DFT results

According to HSE06 hybrid DFT, the (11-20) surface of CsAgTeCl6 [P312] (3.5 Å film) (remark: doubtful: a missing or small moment may come from starting with too little spin, or none) has an E_vac − E_CBM of 5.86 eV.
According to vdW-DF3-opt2, the (10-10) AlSiO3 surface [P-31m, no. 162] (4.1 Å film) has an E_vac − E_CBM of 2.98 eV.
At the sX-LDA level, the (001) zirconium tetrafluoride surface [P2_1/c, no. 14] (7.7 Å film) shows an E_vac − E_CBM of 5.34 eV.
At the HSE06 hybrid DFT level, the (010) Cs2PbZn2S4 surface [C2/m, no. 12] (6.1 Å film) shows an E_vac − E_CBM of 0.92 eV.
At the r2SCAN meta-GGA level, the (100) In4AlAs5 surface [I-4, no. 82] (14.2 Å film) shows an E_vac − E_CBM of 3.74 eV.
At the vdW-DF3-opt2 level, neutral antisite Pb on the Sn sublattice in a sheet of PbSnSe2 (36-atom cell) (remark: doubtful) shows an E_vac − E_CBM of 5.26 eV.
At the HISS level, the (100) FrK2NbO4 surface [I-42m, no. 121] (13.0 Å film) shows an E_vac − E_CBM of 1.86 eV.
At the DFT (PBEsol) level, a sheet of ZrSe2Cl2 shows an E_vac − E_CBM of 4.44 eV.
According to HSE06 hybrid DFT, the (11-20) YScAl2N4 surface [R3m, no. 160] (6.2 Å film) has an E_vac − E_CBM of 1.86 eV.
According to DFT (PBEsol), the (10-10) surface of cesium hexafluoroplatinate(IV) [P-3m1, no. 164] (10.7 Å film) has an E_vac − E_CBM of 2.69 eV.
According to r2SCAN+rVV10, the (110) MnBiO4 surface [I4_1/amd, no. 141] (5.1 Å film) has an E_vac − E_CBM of 5.45 eV.
According to DFT (PBEsol), the (100) titanium orthosilicate surface [P-42_1m, no. 113] (8.7 Å film) has an E_vac − E_CBM of 5.54 eV.